Simulation summary

With HSE06+D3, we obtain for NaTaI6 (space group C2/m, No. 12) a minimum first-shell distance around Na of 3.114 Å and a maximum first-shell Na–neighbour separation r_max of 3.375 Å. With HSE06, we obtain for Na2Se5 (space group C2/m, No. 12) a minimum first-shell distance around Na of 3.028 Å and a maximum first-shell Na–neighbour separation r_max of 3.595 Å.